First-principles data

Task: estimate the ωB97M-V/SMD//B3LYP-D4 with no outer waters result for the [Ru(C3H4N2)3(H2O)3]³⁺ complex in water (octahedral, doublet, ligand bound by 3 ring N, protonated at ring N ×3; ligand, in any protonation state: imidazole).
Answer: lowest Wiberg bond order from Ru to the ligand's ring N 0.49, highest Wiberg bond order from Ru to the ligand's ring N 0.55, smallest Ru–O(water) Wiberg bond index (WBI) 0.27 and largest Ru–water Wiberg bond order 0.30